Calculated properties

DD-PBE0 on HSE06 geometries run on wurtzite GaN (space group P63mc), Fe on Ga's site next to a vacancy of Ga, charge -2, spin 3, about C1 symmetry, nucleus: Ga with 4 N at 1.92 to 1.96 Å, 4.5 Å from the atom with the most spin finished: e²qQ/h for ⁶⁹Ga = 13.6 MHz, atomic spin population (Voronoi partitioning) = -0.004 electrons